DFT results

When Cu2Ir4TiZr (P4/mmm) (biaxially strained by -2% in the (100) plane) is calculated with PBEsol, the volume per atom is 14 Å3/atom.
When Fe2Sr2NaN3 (C2/c) (under uniaxial strain of -3% in the [100] direction) is calculated with PBEsol (remark: doubtful: the gap is so narrow that the bands may be inverted), the hole eff. mass (directional harmonic avg.) is 0.870 m_e.
We ran PBEsol on InGa2AlAs4 (Pm) (-0.75% uniaxial strain along [100]) (remark: doubtful: the gap is so narrow that the bands may be inverted) and found that its effective mass of electrons is 0.03 m_e.
We ran evGW0@r²SCAN on GaBi3S3Te3 (Pm) (biaxially strained by +1.2% in the (001) plane) and found that its theoretical band gap E_g is 1.1 eV.
When VMnKF6 (P312) is calculated with SCAN, the largest atomic spin magnetic moment is 4.617 Bohr magnetons.
We ran PBEsol on SrNiBr6 (R-3) and found that its effective mass of electrons is 1.42 m_e.
We ran GW (G₀W₀@HSE06) on AuNCO (Pm) (on the lattice of AgNCO) and found that its theoretical direct band gap is 1.587 eV and its median optical transition energy E_med is 4.503 eV.
When PtNb2Se6 (C2/m) (-1.6% biaxial strain in the (010) plane) is calculated with r²SCAN+D3(BJ), the density of electronic states g(E) within roughly 0.2 eV on either side of the Fermi level is 0.172 states/eV per atom, the E_strained − E_unstrained is 4.407 meV per atom and the average in-plane stress (tensile positive) is -1.945 GPa.
We ran HSE06 on MoSSe (Pm) and found that its theoretical direct band gap is 1.587 eV.
We ran PBEsol on YC (F-43m) and found that its volume per atom is 20 Å3/atom.
We ran PBEsol on L21 AlCo2Ti and found that its density of electronic states g(E) within roughly 0.2 eV on either side of the Fermi level is 0.521 states/eV per atom, its average band velocity magnitude at E_F is 2.958 10⁵ m/s, its spin polarization around the Fermi energy is 51.70 %, its modulus of rigidity (Hill average) is 103.3 GPa, its Young's modulus E in the Hill approximation is 263.3 GPa and its C11 is 296.8 GPa.
When Hg4MgS4Te (I-4m2) is calculated with MACE-MPA-0 (machine-learned potential), the modulus of rigidity (Hill average) is 14.21 GPa, the Young's modulus E in the Hill approximation is 38.60 GPa, the C11 is 69.56 GPa, the C12 is 25.33 GPa, the C13 is 40.29 GPa and the C33 is 58.33 GPa.